PET-OMat-S (machine-learned potential) run on Mg2PbSiBi4 in I-4 finished: heat of formation = 0.1 eV/atom
WC run on Zn6TiO8 in Fm-3m, -0.75% uniaxial strain parallel to [111] finished: strain energy = 0.294 meV per atom, uniaxial stress (+ tensile, − compressive) = -1.248 GPa
DFT-HSE06 run on TiPdGe in P-62m, -0.5% uniaxial strain along [11-20] finished: computed energy gap = 0.0 eV
DFT-HSE06 run on silver(I) phosphate in I-42m (remark: without LO-TO splitting) finished: highest Γ-point phonon frequency = 984 cm^-1
DFT-r2SCAN run on Co3Ge2 in R-3m finished: unit-cell edge length a = 4.949 Å, c = 18.35 Å, density = 8.242 g cm⁻³, nearest-neighbor distance averaged over all atoms = 2.415 Å
DFT (LDA) run on Pt3MoSe2Te6 in P3m1 finished: density of electronic states g(E) within roughly 0.4 eV on either side of the Fermi level = 0.475 states/eV per atom
DFT-r2SCAN run on TiTaCSi in Pmm2 finished: heat of formation = -0.3 eV/atom
DFT-r2SCAN run on Ga4PAs3 in P3m1 (remark: without LO-TO splitting) finished: highest Γ-point phonon frequency = 363 cm^-1
DFT-HSE06 run on Ta5W in P-3m1 finished: V/N = 18 Å3/atom
PET-MAD-S 1.6 (machine-learned potential) run on CaMg2AsP in P-3m1, periodic 2/2 multilayer finished: C44 = 44.60 GPa, Hill-averaged Poisson ratio = 0.187, vL (polycrystal) = 6.180 km/s, isotropic aggregate VS = 3.836 km/s, elastic-constant Debye temperature TD = 446.6 K
DFT (LDA) run on TaNb2B6 in R-3m finished: V/N = 9 Å3/atom
MACE-MPA-0 (machine-learned potential) run on WPtNi2 in I-4m2 finished: arithmetic mean of the Voigt and Reuss shear moduli = 102.3 GPa, Hill Young's modulus EH = 273.0 GPa, C11 = 339.8 GPa, C12 = 238.7 GPa, C13 = 218.5 GPa, C33 = 445.3 GPa
PET-OMat-S (machine-learned potential) run on Ga4Te3SSe2 in Cm finished: elastic-constant Debye temperature TD = 165.5 K
MS1 run on In3GaSbAs3 in R3m finished: V/N = 29 Å3/atom
DFT-PBEsol run on CuRh3 in I4/mmm finished: bulk modulus K = 261 GPa
SevenNet-l3i5+D3(BJ) (machine-learned potential) run on 3R-gallium(II) selenide, +1% uniaxial strain parallel to [1-100] (remark: without LO-TO splitting) finished: highest Γ-point phonon frequency = 284 cm^-1; vs observed: unstrained GaSe (γ, R3m): highest zone-centre phonon 307.4 cm⁻¹ (single crystal, 298 K, A1 mode, Raman scattering)